With r²SCAN, we obtain for Ca2Pd6As2P3 in I4/mmm a V/N of 17 Å³ per atom. With r²SCAN, we obtain for CrFeAlB2 in Amm2 (remark: metallic, and in good metals electrons carry most of the heat) a bulk-to-shear modulus ratio of 1.34, a longitudinal sound velocity v_L of 8.80 km/s, a S-wave velocity V_S of 5.38 km/s, a Debye-averaged speed of sound of 5.94 km/s, a T_D of 844 K and a glass limit of κ_lat of 2.5 W/mK. Calculations on CdPSe2S in C2/m with r²SCAN yield a r2SCAN gap without SOC of 1.79 eV. Calculations on C15H10ClFO2S in P-1 with r2SCAN+rVV10 yield a S 3p PDOS per atom integrated over occupied states of 2.8, a normalized first moment of the occupied S 3p projected density of states about the VBM of -5.33 eV, a Cl 3p PDOS per atom integrated over occupied states of 5.0, a normalized first moment of the occupied Cl 3p projected density of states about the VBM of -3.48 eV, a F 2p PDOS per atom integrated over occupied states of 5.3 and a normalized first moment of the occupied F 2p projected density of states about the VBM of -6.13 eV. Calculations on Ce3BeCrS7 in P6_3 with r²SCAN yield a width of the fully spin-polarized energy window below the VBM of 1.21 eV and a spin splitting between the conduction band edges of 0.11 eV. Calculations on langasite-type Ba3Co3(TeO6)(PO4)2 with r2SCAN+U yield a formation energy from the elements of -2.4 eV per atom. Calculations on Na3LaAc2Te6 in C2/m with r2SCAN+rVV10 yield an electron effective mass m* of 0.48 m_0. With r²SCAN, we obtain for Y2Ag2Au in I4/mmm a λ_dip (reflectance) of 450 nm and a R_min at the reflectivity dip of 41 %.